WMo3Te2Se6 (P-6m2), at 600 K by r2SCAN+rVV10 => median heat-carrier speed in the least thermally conductive direction 1.3 km/s, median phonon scattering time for heat-carrying modes in the direction of poorest heat conduction 52 ps